Task: estimate the r²SCAN+rVV10 result for the band of the Hf-N stretch of N bonded to two C and Hf (mixed with the skeletal bend at N bonded to two C and Hf; one mode per cell) at the reacting site after the step O-H* + O-Hf(C5H5)(NMe2)2* → (O)2Hf(C5H5)(NMe2)* + HNMe2 (earlier: HfCp(NMe2)3 binds at O-H and loses NMe2 as HNMe2) on amorphous SiO2 with 4.1 OH per nm² (1.5 nm² cell) (remark: not checked against measurements; one small patch, and a learned potential made the glass; the product may have lower forms; less sure, as it couples to atoms that were held).
Answer: IIR per cell (E ⊥ surface) 1.6 km/mol

Task: estimate the r²SCAN with a full core hole result for an O atom (neighbours Ga at 1.81 Å (which has 4 O), Ga at 1.90 Å (4 O), In at 2.14 Å (6 O)) in low-density amorphous InGaZnO4 (5.53 g/cm³) (pristine structure from quench run 1, 1 eV line broadening, absolute energy scale set by the measured peak of ZnO) (remark: such values missed their lab check; a learned potential made the glass).
Answer: O K-edge onset energy (σ = 0.25 Mb) 532.30 eV, centroid energy of the O K-edge absorption spectrum between 528 and 548 eV 538.73 eV, position of the 1st of 4 absorption peaks at the O K edge 534.3 eV, O K-edge XAS peak position (peak 2 of 4) 538.1 eV, energy of the 3rd of 4 peaks in the O K-edge XAS spectrum 540.7 eV and O K-edge XANES peak energy (peak 4 of 4) 546.6 eV

Task: estimate the DFT-r2SCAN result for a N interstitial in monoclinic HfO2 (charge +2, C1 symmetry, local vibrational mode: the highest of 2) (remark: its lab check passed, but had no case like this).
Answer: harmonic vibrational wavenumber 1090 cm⁻¹ and localised-mode wavenumber in the harmonic approximation for ¹⁵N rather than ¹⁴N on the defect's N site 1067 cm⁻¹

Q: What does RPBE ΔSCF on r²SCAN+rVV10 geometries give for a surface Co atom (bonded to 7 Si, and to 2 C of the adsorbate; 0.4 Å below the adsorbate-free surface's top heavy atom) beside intact adsorbed CpH on clean Si-Co-Si trilayer-terminated CoSi2(111) (0.91 nm⁻² coverage) (remark: its lab check passed, but had no case like this; its calibration, in a metal, may not carry over)?
A: The Co 2p3/2 core-level binding energy (CLBE, Fermi-level reference, aligned to one measured peak) is 778.51 eV.

Q: What does DD-r²SCAN give for a Pd-on-Al substitution in alpha-Al2O3 in R-3c (global-minimum configuration found for each charge state) (remark: not checked against measurements)?
A: The relaxation volume ΔV_rel of the -1 charge state, Fermi energy at the valence band edge is 10.7 Å3 and the relaxation volume of the defect with charge -1, electron chemical potential at the CBM is 2.6 Å3.

Q: What does rev-vdW-DF2 give for the reaction CH3OH* → CH2OH* + H* on Ru(10-15) precovered with 1.8 PhEt per nm² (1.69 nm² cell, PhEt: ethylbenzene) (remark: not checked against measurements)?
A: The reaction energy for separately adsorbed reactants and products is -0.32 eV.

Q: What does r²SCAN+rVV10 give for the reaction Mo(CO)6 → Mo(CO)5* + CO* at a full inhibitor layer of pyridine (bound by pyridine → C5H4N* + ½ H2; 4.6 per nm²), less one molecule per cell, on bare molybdenum(110) (1.54 nm² supercell) (remark: not checked against measurements; the top may be a constrained point on the way into the layer)?
A: The apparent activation energy relative to the separated reactants is -0.55 eV and the ETS(inhibited) − ETS(uninhibited), each at its best site is 4.76 eV.

Q: What does PBEsol + Landauer transport give for the Σ31 (7-32)[11-2] symmetric tilt grain boundary in bcc W (remark: the same calculation in r2SCAN missed its lab check)?
A: The resistance-area product is 1.37 fΩ m², the ⟨R⟩, average electron reflection probability is 56.1 % and the areal Landauer conductance is 0.4107 ×10¹⁵ S/m².

Task: estimate the ωB97M-V//ωB97X-D3(BJ) result for gaseous Ir(PF3) (name: (trifluorophosphine)iridium).
Answer: iridium 5d content of the orbital vacated by vertical electron removal 51 %, iridium 6s content of the orbital vacated by vertical electron removal 43 % and rms radius of the orbital vacated by ionization without geometry relaxation 1.5 Å

Q: What does r²SCAN on HSE06 geometries give for the C–vacancy complex (C_O–V_O) in monoclinic O2Zr (charge +1, spin 1/2, on the O site with 4 Zr at a mean 2.21 Å and the O site with 3 Zr at a mean 2.09 Å, about C1 symmetry, nucleus: Zr with 6 O at 2.07 to 2.24 Å and 1 C at 2.38 Å, 2.38 Å from the atom with the most spin) (remark: this charge is never the stable one)?
A: The CQ(⁹¹Zr) is -22.8 MHz and the site spin magnetisation (Voronoi-cell integration) is 0.047 electrons.

Task: estimate the DFT-PBEsol result for Cr_i diffusion in beta-N4Si3 (path: the lowest for long-range travel along one line, charge +2) (remark: not checked against measurements).
Answer: Em 0.31 eV and volume of migration, defined as +∂Em/∂p 0.6 Å3

Task: estimate the DFT-HSE06 result for oxygen vacancy in amorphous mixed In–Ga oxide, metal ratio In:Ga = 1:2 (180-atom supercell, sample 1, EF at the CBM, referenced to ½O2) (remark: a learned potential made the glass; not checked against measurements).
Answer: formation energy E^f[X^q] of the lowest-energy site, q = 0 2.55 eV

Q: What does DFT-r2SCAN give for a H interstitial in wurtzite GaN?
A: The Bader charge of the H atom in charge state +1 is 0.25 e and the Bader charge of the H atom in charge state -1 is -0.59 e.

Task: estimate the optB88-vdW//rev-vdW-DF2 result for the reaction Al(EtCp)Cl2* → Al(EtCp)Cl* + Cl* on Al/Co-terminated CoAl(110) (remark: the same calculation in rev-vdW-DF2 missed its lab check).
Answer: reaction barrier measured from the adsorbed reactant 0.11 eV and TS energy vs. gas-phase reactant -2.94 eV

Task: estimate the DD-PBE0 on HSE06 geometries result for a Sc interstitial in c-Si (charge 0, spin 3/2, about Td symmetry, nucleus: Si with 4 Si at 2.32 to 2.35 Å, 4.82 Å from the atom with the most spin, mean of 4 alike) (remark: the ground state is unsure; sensitive to the k-mesh; the isotropic part lacks core polarization).
Answer: ²⁹Si isotropic hyperfine coupling constant -6.70 MHz and anisotropic part b of the silicon-29 hyperfine interaction (where A∥ = a + 2b) 0.14 MHz

Task: estimate the ωB97X-D3(BJ) result for the reactant complex of the gas-phase reaction Si(CH3)2(N(CH3)2)2 + HOSiH2OSiH2OH → Si(CH3)2(N(CH3)2)(OSiH2OSiH2OH) + HN(CH3)2 (singlet; second reactant: a molecular model of a pair of neighbouring silanols; surface modeled: silica).
Answer: distance between the H and N atoms that become bonded in the reaction 1.79 Å and H-N Mayer bond order (bond formed by the reaction) 0.09